PET-OMat-S (machine-learned potential) run on Cl6 Lu1 Na3 (space group R3) finished: lowest Γ-point phonon frequency excluding acoustic modes (imaginary reported as negative) = 70.49 cm⁻¹
DFT (PBEsol) run on Cs3 Te4 V1 (space group I-43m) finished: lowest Γ-point phonon frequency excluding acoustic modes (imaginary reported as negative) = 29.10 cm⁻¹, birefringence n_∥ − n_⊥ relative to the optic axis = 0.000
PET-MAD-S 1.6 (machine-learned potential) run on Ca1 Cu4 Sb2 (space group P42/mnm) finished: lowest Γ-point phonon frequency excluding acoustic modes (imaginary reported as negative) = 36.20 cm⁻¹
PET-OMat-S (machine-learned potential) run on Zr3As (space group I-4) finished: lowest Γ-point phonon frequency excluding acoustic modes (imaginary reported as negative) = 83.43 cm⁻¹
PET-OMat-S (machine-learned potential) run on Ag2 Au1 Ga4 (space group C2/m) finished: lowest Γ-point phonon frequency excluding acoustic modes (imaginary reported as negative) = 30.55 cm⁻¹
DFT (PBEsol) run on Fe1 H1 O3 Sr2 (space group Immm) (remark: doubtful) finished: lowest Γ-point phonon frequency excluding acoustic modes (imaginary reported as negative) = 125.8 cm⁻¹
PET-OMat-S (machine-learned potential) run on SrAg2SnSe4 (space group I-42m) finished: lowest Γ-point phonon frequency excluding acoustic modes (imaginary reported as negative) = -40.25 cm⁻¹
PET-OMAD-S (machine-learned potential) run on Ge2 Nb1 Si4 Ta2 (space group Fmm2) finished: lowest Γ-point phonon frequency excluding acoustic modes (imaginary reported as negative) = 101.4 cm⁻¹
PET-MAD-S 1.6+D3(BJ) (machine-learned potential) run on Cl2 Fr3 H1 (space group P-3m1) finished: lowest Γ-point phonon frequency excluding acoustic modes (imaginary reported as negative) = 24.11 cm⁻¹
MACE-MPA-0 (machine-learned potential) run on C2 Ga1 Mn4 Zn1 (space group P-6m2) finished: lowest Γ-point phonon frequency excluding acoustic modes (imaginary reported as negative) = 75.44 cm⁻¹
rVV10 run on C10H8I2N2Pt (space group C2/c) finished: lowest Γ-point phonon frequency excluding acoustic modes (imaginary reported as negative) = 14.44 cm⁻¹
PET-OMat-S (machine-learned potential) run on Ni1 P2 U1 (space group P4/nmm) finished: lowest Γ-point phonon frequency excluding acoustic modes (imaginary reported as negative) = 79.92 cm⁻¹
HSE06 hybrid DFT run on Pd2Ga (space group I4/mcm) finished: lowest Γ-point phonon frequency excluding acoustic modes (imaginary reported as negative) = 74.22 cm⁻¹
DFT (PBEsol) run on Bi1 Cs1 Na2 (space group R-3m) finished: lowest Γ-point phonon frequency excluding acoustic modes (imaginary reported as negative) = 25.76 cm⁻¹
PET-OMat-S (machine-learned potential) run on As6 Bi1 Rb3 Se12 (space group P-3) finished: lowest Γ-point phonon frequency excluding acoustic modes (imaginary reported as negative) = 30.24 cm⁻¹
DFT (PBEsol) run on Ca1 H6 Mg1 Sr1 (space group P3m1) finished: lowest Γ-point phonon frequency excluding acoustic modes (imaginary reported as negative) = -409.7 cm⁻¹, mean electronic dielectric constant ε_∞ = 5.267, direction-averaged n(0) = 2.295, birefringence n_∥ − n_⊥ relative to the optic axis = 0.045
BEEF-vdW run on Ca1 O6 S1 Zr1 (space group P312) finished: lowest Γ-point phonon frequency excluding acoustic modes (imaginary reported as negative) = 42.28 cm⁻¹
PET-OMat-S (machine-learned potential) run on Al1 Co4 Ti5 (space group P4/mmm) finished: lowest Γ-point phonon frequency excluding acoustic modes (imaginary reported as negative) = 64.53 cm⁻¹
PET-OMat-S (machine-learned potential) run on Hf5Ni4Ge (space group P4/mmm) finished: lowest Γ-point phonon frequency excluding acoustic modes (imaginary reported as negative) = 24.72 cm⁻¹
PET-OMat-S (machine-learned potential) run on Cu9 Ni1 Pt2 (space group Cmmm) finished: lowest Γ-point phonon frequency excluding acoustic modes (imaginary reported as negative) = 61.94 cm⁻¹
HSE06 hybrid DFT run on Cr1 H6 La1 (space group R-3m) (remark: not the ground state) finished: lowest Γ-point phonon frequency excluding acoustic modes (imaginary reported as negative) = 109.6 cm⁻¹
Stillinger-Weber (force field) run on Hg5 Se4 Te1 (space group P3m1) finished: lowest Γ-point phonon frequency excluding acoustic modes (imaginary reported as negative) = 12.83 cm⁻¹
r²SCAN+D3(BJ) run on C12H4I4O2S4 (space group P-1) finished: lowest Γ-point phonon frequency excluding acoustic modes (imaginary reported as negative) = 35.01 cm⁻¹
PET-OMat-S (machine-learned potential) run on TlInMnSnI6 (space group R3) finished: lowest Γ-point phonon frequency excluding acoustic modes (imaginary reported as negative) = 29.55 cm⁻¹
DFT (PBEsol) run on La4SbAs2Te (space group P2/m) finished: lowest Γ-point phonon frequency excluding acoustic modes (imaginary reported as negative) = 67.28 cm⁻¹
MACE-MPA-0 (machine-learned potential) run on Cd2 Pb1 Se2 Te1 (space group P3m1) finished: lowest Γ-point phonon frequency excluding acoustic modes (imaginary reported as negative) = 12.43 cm⁻¹
PET-OMAD-S (machine-learned potential) run on Ni2 O7 Sc2 (space group Fd-3m) finished: lowest Γ-point phonon frequency excluding acoustic modes (imaginary reported as negative) = 137.5 cm⁻¹
SevenNet-l3i5 (machine-learned potential) run on Ga1 H6 Ru1 (space group R-3) finished: lowest Γ-point phonon frequency excluding acoustic modes (imaginary reported as negative) = -97.87 cm⁻¹
DFT (PBEsol) run on Bi1 K1 Li1 Tl1 (space group R3m) finished: lowest Γ-point phonon frequency excluding acoustic modes (imaginary reported as negative) = 72.55 cm⁻¹
HSE06+D3 run on C22F14 (space group C2/m), at 4 GPa finished: lowest Γ-point phonon frequency excluding acoustic modes (imaginary reported as negative) = 25.57 cm⁻¹
DFT (PBEsol) run on Ni3 Ti4 (space group P6/mmm) finished: lowest Γ-point phonon frequency excluding acoustic modes (imaginary reported as negative) = 156.2 cm⁻¹
PET-MAD-S 1.6 (machine-learned potential) run on Ag1 Cl1 Ra1 S1 (space group P4/nmm) finished: lowest Γ-point phonon frequency excluding acoustic modes (imaginary reported as negative) = 19.36 cm⁻¹